Crystal	Symmetry	Method	Remark	Hole mass (harmonic mean over directions) [m_e]
YBiO2I2	P4mm	DFT-LDA	doubtful	0.595